Relaxed structures from a DFT study of the aqueous cleavage of the Si-N bond of Si(NH2)(OH)2-N(SiH3)2 (a cluster model of silicon nitride) by HF2⁻ with NH4⁺; 3 further explicit waters, its parts already together

They can include metastable forms and fragments. Learned potentials proposed many of the starting structures.

The reactants' complex (2 F, 21 H, 3 N, 5 O and 3 Si atoms, singlet), relaxed in B3LYP-D4 in a continuum of water:
34
pbc="F F F"
N -0.194 -0.763 -1.341
Si 0.856 0.439 -0.466
O 0.712 1.836 -1.268
O 0.282 0.51 1.042
N 2.467 -0.121 -0.502
Si 3.422 -0.06 -1.97
Si 3.2 -0.713 0.979
F -0.989 -1.269 2.149
F -2.648 0.219 -1.418
N -3.268 -0.322 1.084
O -0.317 -3.059 0.362
O -1.799 2.678 -1.157
O -1.386 2.702 1.615
H -0.223 -1.679 -0.835
H 0.128 -0.956 -2.296
H -0.21 2.238 -1.304
H -0.224 -0.256 1.522
H 4.17 -1.328 -2.136
H 2.495 0.125 -3.111
H 4.394 1.061 -1.94
H 3.308 0.354 2.002
H 4.562 -1.177 0.621
H 2.422 -1.843 1.541
H -1.198 -0.412 -1.417
H -4.046 -0.985 1.145
H -2.413 -0.731 1.542
H -3.057 -0.101 0.065
H -3.534 0.539 1.573
H -0.574 -2.472 1.121
H 0.579 -3.362 0.572
H -2.217 1.784 -1.295
H -1.813 2.801 -0.181
H -0.786 1.93 1.511
H -2.1 2.39 2.191

The products' complex (2 F, 21 H, 3 N, 5 O and 3 Si atoms, singlet), relaxed in B3LYP-D4 in a continuum of water:
34
pbc="F F F"
N -1.135 0.719 1.299
Si -0.893 -1.21 1.443
O 0.072 -1.15 0.11
O -2.556 -1.323 1.361
N 1.921 1.139 -0.043
Si 3.186 0.794 1.079
Si 1.681 2.492 -1.084
F -0.21 -0.905 2.906
F -0.704 -2.875 1.683
N 1.533 -3.214 -0.66
O -2.373 1.721 -1.373
O -4.384 0.465 0.155
O -0.766 -0.248 -2.336
H -1.727 1.086 2.05
H -1.569 1.015 0.412
H -0.426 -0.576 -1.468
H -2.905 -2.225 1.424
H 4.024 2.008 1.227
H 2.636 0.413 2.408
H 4.051 -0.332 0.632
H 2.729 3.498 -0.785
H 1.766 2.12 -2.523
H 0.344 3.111 -0.878
H -0.239 1.213 1.363
H 2.137 -3.558 0.09
H 0.973 -4.01 -0.975
H -3.751 0.979 -0.388
H 2.146 -2.957 -1.438
H 0.02 -0.007 -2.847
H -1.889 2.559 -1.325
H 1.265 0.354 -0.165
H -1.756 1.079 -1.808
H 0.613 -1.989 -0.158
H -3.812 -0.187 0.611

An intermediate (2 F, 21 H, 3 N, 5 O and 3 Si atoms, singlet), relaxed in B3LYP-D4 in a continuum of water:
34
pbc="F F F"
N 2.908 -0.085 -0.557
Si 1.194 -1.1 -0.551
O 2.15 -2.367 -1.083
O 0.638 0.055 -1.6
N 0.966 -0.893 1.175
Si 0.248 -2.217 2.056
Si 1.307 0.547 2.085
F -1.766 0.167 -2.507
F -0.23 -2.077 -0.686
N -2.821 -0.883 -0.363
O -1.838 2.555 -1.382
O 0.98 2.769 -1.572
O -2.328 1.515 1.097
H 3.322 -0.147 -1.493
H 2.827 0.917 -0.359
H 1.658 -3.183 -1.256
H -0.302 0.001 -1.946
H -1.237 -2.228 2.008
H 0.641 -2.064 3.482
H 0.753 -3.524 1.573
H 0.301 0.706 3.163
H 1.259 1.733 1.197
H 2.653 0.514 2.718
H 3.602 -0.472 0.089
H -2.495 -0.503 -1.302
H -3.782 -1.232 -0.41
H -2.183 -1.641 -0.097
H -2.75 -0.107 0.329
H -0.887 2.8 -1.413
H -1.863 1.687 -1.865
H 0.939 1.78 -1.572
H 1.354 2.994 -0.707
H -3.063 1.995 1.507
H -2.155 1.985 0.239

An intermediate (2 F, 21 H, 3 N, 5 O and 3 Si atoms, singlet), relaxed in B3LYP-D4 in a continuum of water:
34
pbc="F F F"
N 0.508 0.638 -2.073
Si 0.98 0.418 -0.156
O 1.3 0.379 1.568
O -0.475 -0.575 -0.055
N 2.026 -1.038 -0.577
Si 1.274 -2.587 -0.592
Si 3.686 -0.796 -0.959
F 0.032 1.867 0.114
F 2.311 1.468 -0.486
N -2.713 1.68 -0.028
O -3.064 0.424 2.455
O -2.622 -0.715 -1.625
O -0.549 0.712 3.443
H 0.174 -0.235 -2.489
H -0.223 1.338 -2.221
H 1.877 -0.362 1.795
H -0.781 -0.688 0.854
H 0.675 -3.004 0.704
H 0.24 -2.761 -1.65
H 2.318 -3.611 -0.893
H 4.473 -0.155 0.13
H 4.332 -2.117 -1.206
H 3.914 0.001 -2.197
H 1.32 0.935 -2.618
H -2.886 0.957 -0.753
H -3.251 2.528 -0.225
H -1.776 -0.737 -1.096
H -1.693 1.883 -0.016
H -2.161 0.542 2.851
H -2.97 1.286 0.907
H -2.342 -0.66 -2.55
H -3.68 0.785 3.109
H 0.146 0.601 2.73
H -0.401 1.6 3.803

An intermediate (2 F, 21 H, 3 N, 5 O and 3 Si atoms, singlet), relaxed in B3LYP-D4 in a continuum of water:
34
pbc="F F F"
N -0.451 -2.638 2.282
Si 0.183 -1.047 1.353
O -0.145 -1.748 -0.19
O -1.401 -0.355 1.356
N 0.974 0.599 0.539
Si 2.517 0.318 -0.343
Si 1.026 2.015 1.65
F 0.52 -0.366 2.892
F 1.757 -1.728 1.36
N 0.909 2.317 -3.473
O -3.736 -1.012 0.181
O -0.819 1.601 -1.43
O -1.953 -0.9 -2.012
H -0.778 -2.43 3.23
H 0.275 -3.355 2.371
H -1.249 -1.247 -1.405
H -1.601 0.145 2.157
H 2.759 1.527 -1.165
H 3.617 0.179 0.63
H 2.393 -0.853 -1.23
H 1.315 3.196 0.8
H -0.283 2.202 2.3
H 2.128 1.848 2.616
H -1.235 -3.068 1.784
H 1.45 1.512 -3.796
H 0.471 2.727 -4.301
H -0.22 1.855 -2.193
H 1.586 3.002 -3.129
H -2.747 -0.936 -1.438
H -2.883 -0.829 0.657
H 0.279 0.887 -0.198
H -3.962 -1.925 0.411
H 0.582 -2.275 -0.545
H -1.282 0.783 -1.721
